First-principles data

Calculations on TaNb3B3C (space group Cm, monoclinic) with DFT (PBEsol) (remark: doubtful: the cell and its end members may not have kept one structure) yield an alloy formation enthalpy from the Cm parent compounds TaNb3B4 and TaNb3C4 of 165.6 meV atom⁻¹.